According to r²SCAN+rVV10, the reaction O-H* + SiHCl3 → O-SiCl3* + H2 (first ligand exchange) on SiO₂(101) (α-cristobalite, 4.9 single silanols/nm²) (1.63 nm² cell) (remark: charges from the smooth valence density) has a Bader charge of the reacting O atom at the transition state of -1.54 e and a Bader charge of the reacting Si atom at the transition state of 2.93 e.